compound; symmetry; system; theory; result
AgCd₂InS₄; Cm; (313̄) surface plane; r2SCAN; surface energy 0.44 J/m²
Sc2GeSe; R-3m; -; r2SCAN; bulk modulus 80 GPa